First-principles data

We ran LDA on ordered CdTe0.25Se0.75 in P-43m and found that its mean atomic volume is 28.3 Å3/atom.

We ran PET-OMAD-S (machine-learned potential) on Mg4Pt3AuGa2 in C2 and found that its mean atomic volume is 17.6 Å3/atom.